DFT results

SnPt3S8 (space group C2/m) by r²SCAN+rVV10 → density 6.664 g/cm³, mean distance to the nearest neighbour 2.407 Å, lattice constant a 22.46 Å, lattice constant b 3.578 Å, lattice constant c 6.189 Å, β of the conventional cell 105.8 °
Ti3Co4Ag (space group R-3m), lattice fixed to that of Ti3Co4Cu by rMS-RPBEl → density of states within about 0.2 eV of the Fermi level 0.745 states/eV per atom
C3H5Cl5NNb (space group Pna21) by r²SCAN+rVV10 → formation energy -0.7 eV per atom
B2 MnPd (space group Pm-3m), -1% biaxial strain parallel to (111) by WC (remark: not the ground state) → net magnetic moment 2.2 μB per atom